Computed values

When an In atom (neighbours O at 2.12, 2.15, 2.16, 2.17 and 2.19 Å; nearest metal Zn at 3.05 Å; 4.79 Å from the defect) at an O vacancy (charge +1; the missing O was bonded to 2 In and 1 Zn; nearest metals Zn at 2.0 Å, In at 2.0 Å, In at 2.0 Å, In at 3.6 Å and Zn at 3.6 Å) in amorphous In-Zn oxide (In:Zn = 2:1) is calculated with HSE06 on r2SCAN geometries (remark: not checked against measurements; a learned potential made the glass; the structure isn't a minimum in HSE06; it may ionize in a larger cell; this method's Ga and In couplings were 30 to 70% too small in two measured radicals; the isotropic part lacks core polarization; this form is never the stable one in HSE06), the ¹¹⁵In Fermi contact hyperfine coupling is 64.9 MHz, the ¹¹⁵In hyperfine coupling tensor principal component (smallest in magnitude) is 64.1 MHz, the intermediate-magnitude principal value of the ¹¹⁵In hyperfine tensor is 64.5 MHz and the ¹¹⁵In hyperfine coupling tensor principal component (largest in magnitude) is 66.1 MHz. When an In atom (neighbours O at 2.12, 2.13, 2.17 and 2.26 Å; nearest metal In at 3.26 Å; 1.82 Å from the defect) with the most spin in its sphere at an O vacancy (charge +1; the missing O was bonded to 2 In and 1 Ga; nearest metals In at 1.8 Å, In at 2.1 Å, Ga at 2.6 Å, Ga at 3.2 Å and Ga at 3.4 Å) in amorphous In-Ga oxide (In:Ga = 2:1) is calculated with DFT (r2SCAN) (remark: not checked against measurements; a learned potential made the glass; this method's Ga and In couplings were 30 to 70% too small in two measured radicals; the isotropic part lacks core polarization; this form is never the stable one in HSE06), the ¹¹⁵In Fermi contact hyperfine coupling is 4152 MHz, the ¹¹⁵In hyperfine coupling tensor principal component (smallest in magnitude) is 4058 MHz, the intermediate-magnitude principal value of the ¹¹⁵In hyperfine tensor is 4060 MHz and the ¹¹⁵In hyperfine coupling tensor principal component (largest in magnitude) is 4338 MHz. We ran LAK on r2SCAN geometries on an In atom (neighbours O at 2.04, 2.12, 2.18, 2.27 and 2.27 Å; nearest metal Ga at 3.03 Å; 2.42 Å from the defect) at an O vacancy (charge +1; the missing O was bonded to 2 In and 1 Ga; nearest metals Ga at 1.8 Å, In at 2.1 Å, In at 2.4 Å, In at 2.8 Å and Ga at 3.4 Å) in amorphous phase of In-Ga-Zn-O with 2:1:1 cation stoichiometry (remark: not checked against measurements; a learned potential made the glass; the isotropic part lacks core polarization; this form is never the stable one in HSE06) and found that its ¹¹⁵In Fermi contact hyperfine coupling is 51.3 MHz, its ¹¹⁵In hyperfine coupling tensor principal component (smallest in magnitude) is 47.3 MHz, its intermediate-magnitude principal value of the ¹¹⁵In hyperfine tensor is 48.6 MHz and its ¹¹⁵In hyperfine coupling tensor principal component (largest in magnitude) is 58.1 MHz. When an In atom (neighbours O at 2.11, 2.19, 2.21 and 2.38 Å; H at 2.10 Å; nearest metal Ga at 3.03 Å; 1.94 Å from the defect) with the most spin in its sphere at an O vacancy holding one H (charge 0; as H on metal; the missing O was bonded to 2 In and 1 Ga; nearest metals In at 1.9 Å, Ga at 2.0 Å, In at 2.2 Å, Zn at 3.9 Å and Zn at 3.9 Å) in amorphous InGaZnO4 of low density (5.53 g/cm³) is calculated with LAK on r2SCAN geometries (remark: not checked against measurements; a learned potential made the glass; the isotropic part lacks core polarization; this form is never the stable one in HSE06), the ¹¹⁵In Fermi contact hyperfine coupling is 2350 MHz, the ¹¹⁵In hyperfine coupling tensor principal component (smallest in magnitude) is 2281 MHz, the intermediate-magnitude principal value of the ¹¹⁵In hyperfine tensor is 2287 MHz and the ¹¹⁵In hyperfine coupling tensor principal component (largest in magnitude) is 2481 MHz. When an In atom (neighbours O at 2.03, 2.19, 2.24, 2.31 and 2.39 Å; nearest metal Ga at 3.26 Å; 1.79 Å from the defect) at an O vacancy holding one H (charge 0; as H on metal; the missing O was bonded to 3 In and 1 Ga; nearest metals In at 1.8 Å, In at 1.9 Å, In at 2.5 Å, In at 3.3 Å and In at 3.4 Å) in amorphous phase of In-Ga-Zn-O with 4:1:1 cation stoichiometry is calculated with HSE06 on r2SCAN geometries (remark: not checked against measurements; a learned potential made the glass; it may ionize in a larger cell; this method's Ga and In couplings were 30 to 70% too small in two measured radicals; the isotropic part lacks core polarization; this form is never the stable one in HSE06), the ¹¹⁵In Fermi contact hyperfine coupling is 1711 MHz, the ¹¹⁵In hyperfine coupling tensor principal component (smallest in magnitude) is 1660 MHz, the intermediate-magnitude principal value of the ¹¹⁵In hyperfine tensor is 1665 MHz and the ¹¹⁵In hyperfine coupling tensor principal component (largest in magnitude) is 1809 MHz. When an In atom (neighbours O at 2.09, 2.10, 2.16, 2.17 and 2.17 Å; nearest metal In at 3.22 Å; 2.23 Å from the defect) at an O vacancy (charge +1; the missing O was bonded to 2 In and 1 Ga; nearest metals Ga at 1.9 Å, In at 2.2 Å, In at 2.6 Å, In at 3.5 Å and In at 3.7 Å) in amorphous phase of In-Ga-Zn-O with 3:1:1 cation stoichiometry is calculated with LAK on r2SCAN geometries (remark: not checked against measurements; a learned potential made the glass; it may ionize in a larger cell; the isotropic part lacks core polarization; this form is never the stable one in HSE06), the ¹¹⁵In Fermi contact hyperfine coupling is 160 MHz, the ¹¹⁵In hyperfine coupling tensor principal component (smallest in magnitude) is 151 MHz, the intermediate-magnitude principal value of the ¹¹⁵In hyperfine tensor is 153 MHz and the ¹¹⁵In hyperfine coupling tensor principal component (largest in magnitude) is 178 MHz. We ran DFT (r2SCAN) on an In atom (neighbours O at 2.07, 2.14, 2.18, 2.20, 2.32 and 2.52 Å; nearest metal Ga at 3.00 Å; 4.19 Å from the defect) at an O vacancy (charge +1; the missing O was bonded to 1 In and 3 Ga; nearest metals In at 2.0 Å, Ga at 2.1 Å, Ga at 2.2 Å, Ga at 2.4 Å and Ga at 3.1 Å) in amorphous indium-gallium oxide (1:2 In:Ga) (remark: not checked against measurements; a learned potential made the glass; this method's Ga and In couplings were 30 to 70% too small in two measured radicals; the isotropic part lacks core polarization; this form is never the stable one in HSE06) and found that its ¹¹⁵In Fermi contact hyperfine coupling is 116 MHz, its ¹¹⁵In hyperfine coupling tensor principal component (smallest in magnitude) is 114 MHz, its intermediate-magnitude principal value of the ¹¹⁵In hyperfine tensor is 114 MHz and its ¹¹⁵In hyperfine coupling tensor principal component (largest in magnitude) is 121 MHz. We ran HSE06 on r2SCAN geometries on an In atom (neighbours O at 2.05, 2.09, 2.12, 2.21 and 2.36 Å; nearest metal Ga at 3.34 Å; 2.26 Å from the defect) at an O vacancy (charge +1; the missing O was bonded to 3 In; nearest metals In at 1.9 Å, In at 2.2 Å, In at 2.3 Å, Ga at 3.0 Å and Zn at 3.1 Å) in amorphous phase of In-Ga-Zn-O with 4:2:3 cation stoichiometry (remark: not checked against measurements; a learned potential made the glass; it may ionize in a larger cell; this method's Ga and In couplings were 30 to 70% too small in two measured radicals; the isotropic part lacks core polarization; this form is never the stable one in HSE06) and found that its ¹¹⁵In Fermi contact hyperfine coupling is 343 MHz, its ¹¹⁵In hyperfine coupling tensor principal component (smallest in magnitude) is 327 MHz, its intermediate-magnitude principal value of the ¹¹⁵In hyperfine tensor is 329 MHz and its ¹¹⁵In hyperfine coupling tensor principal component (largest in magnitude) is 374 MHz. We ran HSE06 on r2SCAN geometries on an In atom (neighbours O at 2.09, 2.18, 2.20, 2.20 and 2.22 Å; nearest metal Zn at 3.05 Å; 4.85 Å from the defect) at an O vacancy (charge +1; the missing O was bonded to 2 In and 2 Zn; nearest metals Zn at 1.8 Å, Zn at 1.9 Å, In at 2.2 Å, In at 2.6 Å and Ga at 3.3 Å) in amorphous phase of In-Ga-Zn-O with 2:1:2 cation stoichiometry (remark: not checked against measurements; a learned potential made the glass; it may ionize in a larger cell; this method's Ga and In couplings were 30 to 70% too small in two measured radicals; the isotropic part lacks core polarization; this form is never the stable one in HSE06) and found that its ¹¹⁵In Fermi contact hyperfine coupling is 77.9 MHz, its ¹¹⁵In hyperfine coupling tensor principal component (smallest in magnitude) is 77.1 MHz, its intermediate-magnitude principal value of the ¹¹⁵In hyperfine tensor is 77.3 MHz and its ¹¹⁵In hyperfine coupling tensor principal component (largest in magnitude) is 79.3 MHz. When an In atom (neighbours O at 2.05, 2.07, 2.07 and 2.11 Å; nearest metal Zn at 2.94 Å; 3.15 Å from the defect) at interstitial H (charge 0; as H on metal; nearest metals Zn at 1.8 Å, Ga at 2.7 Å, Zn at 2.9 Å, In at 2.9 Å and In at 3.2 Å) in amorphous In-Ga-Zn oxide (In:Ga:Zn = 1:1:2) is calculated with DFT (r2SCAN) (remark: a learned potential made the glass; the structure isn't a minimum in HSE06; this method's Ga and In couplings were 30 to 70% too small in two measured radicals; the isotropic part lacks core polarization; this form is never the stable one in HSE06), the ¹¹⁵In Fermi contact hyperfine coupling is -22.0 MHz, the ¹¹⁵In hyperfine coupling tensor principal component (smallest in magnitude) is -21.2 MHz, the intermediate-magnitude principal value of the ¹¹⁵In hyperfine tensor is -21.7 MHz and the ¹¹⁵In hyperfine coupling tensor principal component (largest in magnitude) is -23.1 MHz. When an In atom (neighbours O at 2.07, 2.07, 2.13, 2.20 and 2.31 Å; nearest metal Ga at 3.21 Å; 3.05 Å from the defect) at interstitial H (charge 0; as H on metal; nearest metals Zn at 1.7 Å, Zn at 1.8 Å, Ga at 2.9 Å, In at 3.0 Å and Zn at 3.1 Å) in amorphous In-Ga-Zn oxide (In:Ga:Zn = 5:1:6) is calculated with DFT (r2SCAN) (remark: a learned potential made the glass; the structure isn't a minimum in HSE06; this method's Ga and In couplings were 30 to 70% too small in two measured radicals; the isotropic part lacks core polarization; this form is never the stable one in HSE06), the ¹¹⁵In Fermi contact hyperfine coupling is -44.1 MHz, the ¹¹⁵In hyperfine coupling tensor principal component (smallest in magnitude) is -42.7 MHz, the intermediate-magnitude principal value of the ¹¹⁵In hyperfine tensor is -44.0 MHz and the ¹¹⁵In hyperfine coupling tensor principal component (largest in magnitude) is -45.5 MHz. We ran LAK on r2SCAN geometries on an In atom (neighbours O at 2.10, 2.12, 2.19, 2.19 and 2.29 Å; nearest metal Zn at 3.01 Å; 3.67 Å from the defect) at an O vacancy (charge +1; the missing O was bonded to 4 In; nearest metals In at 1.9 Å, In at 2.1 Å, In at 2.4 Å, In at 2.9 Å and In at 3.7 Å) in amorphous indium-zinc oxide (5:1 In:Zn) (remark: not checked against measurements; a learned potential made the glass; it may ionize in a larger cell; the isotropic part lacks core polarization; this form is never the stable one in HSE06) and found that its ¹¹⁵In Fermi contact hyperfine coupling is 44.4 MHz, its ¹¹⁵In hyperfine coupling tensor principal component (smallest in magnitude) is 43.6 MHz, its intermediate-magnitude principal value of the ¹¹⁵In hyperfine tensor is 44.0 MHz and its ¹¹⁵In hyperfine coupling tensor principal component (largest in magnitude) is 45.7 MHz. When an In atom (neighbours O at 2.10, 2.11, 2.11, 2.12 and 2.20 Å; nearest metal Zn at 3.00 Å; 5.31 Å from the defect) at an O vacancy holding one H (charge 0; as H on metal; the missing O was bonded to 3 Zn; nearest metals Zn at 1.6 Å, Zn at 1.7 Å, Zn at 2.8 Å, Zn at 3.1 Å and In at 3.2 Å) in amorphous indium-zinc oxide (1:2 In:Zn) is calculated with DFT (r2SCAN) (remark: not checked against measurements; a learned potential made the glass; this method's Ga and In couplings were 30 to 70% too small in two measured radicals; the isotropic part lacks core polarization; this form is never the stable one in HSE06), the ¹¹⁵In Fermi contact hyperfine coupling is 44.2 MHz, the ¹¹⁵In hyperfine coupling tensor principal component (smallest in magnitude) is 43.2 MHz, the intermediate-magnitude principal value of the ¹¹⁵In hyperfine tensor is 43.7 MHz and the ¹¹⁵In hyperfine coupling tensor principal component (largest in magnitude) is 45.6 MHz. When an In atom (neighbours O at 2.10, 2.14, 2.16, 2.16, 2.17 and 2.34 Å; nearest metal Ga at 2.95 Å; 4.62 Å from the defect) at an O vacancy (charge +1; the missing O was bonded to 3 Ga; nearest metals Ga at 1.5 Å, Ga at 2.4 Å, Ga at 2.7 Å, Ga at 2.8 Å and Ga at 3.1 Å) in amorphous indium-gallium oxide (1:5 In:Ga) is calculated with DFT (r2SCAN) (remark: not checked against measurements; a learned potential made the glass; it may ionize in a larger cell; this method's Ga and In couplings were 30 to 70% too small in two measured radicals; the isotropic part lacks core polarization; this form is never the stable one in HSE06), the ¹¹⁵In Fermi contact hyperfine coupling is 340 MHz, the ¹¹⁵In hyperfine coupling tensor principal component (smallest in magnitude) is 335 MHz, the intermediate-magnitude principal value of the ¹¹⁵In hyperfine tensor is 336 MHz and the ¹¹⁵In hyperfine coupling tensor principal component (largest in magnitude) is 349 MHz. When an In atom (neighbours O at 2.07, 2.12, 2.13, 2.16 and 2.29 Å; nearest metal Zn at 3.11 Å; 5.38 Å from the defect) at an O vacancy holding one H (charge 0; as H on metal; the missing O was bonded to 2 Ga and 2 Zn; nearest metals Zn at 1.4 Å, Ga at 1.9 Å, Ga at 2.3 Å, Zn at 2.6 Å and Zn at 3.0 Å) in amorphous phase of In-Ga-Zn-O with 1:1:4 cation stoichiometry is calculated with LAK on r2SCAN geometries (remark: not checked against measurements; a learned potential made the glass; the isotropic part lacks core polarization; this form is never the stable one in HSE06), the ¹¹⁵In Fermi contact hyperfine coupling is -43.0 MHz, the ¹¹⁵In hyperfine coupling tensor principal component (smallest in magnitude) is -41.4 MHz, the intermediate-magnitude principal value of the ¹¹⁵In hyperfine tensor is -41.6 MHz and the ¹¹⁵In hyperfine coupling tensor principal component (largest in magnitude) is -46.1 MHz. We ran HSE06 on r2SCAN geometries on an In atom (neighbours O at 2.13, 2.17, 2.25, 2.32 and 2.34 Å; nearest metal Ga at 3.08 Å; 2.16 Å from the defect) with the most spin in its sphere at an O vacancy (charge +1; the missing O was bonded to 1 In, 1 Ga and 1 Zn; nearest metals In at 2.2 Å, Ga at 2.5 Å, Zn at 2.6 Å, Zn at 2.7 Å and In at 3.4 Å) in amorphous phase of In-Ga-Zn-O with 3:2:1 cation stoichiometry (remark: not checked against measurements; a learned potential made the glass; it may ionize in a larger cell; this method's Ga and In couplings were 30 to 70% too small in two measured radicals; the isotropic part lacks core polarization; this form is never the stable one in HSE06) and found that its ¹¹⁵In Fermi contact hyperfine coupling is 4019 MHz, its ¹¹⁵In hyperfine coupling tensor principal component (smallest in magnitude) is 3978 MHz, its intermediate-magnitude principal value of the ¹¹⁵In hyperfine tensor is 3980 MHz and its ¹¹⁵In hyperfine coupling tensor principal component (largest in magnitude) is 4100 MHz.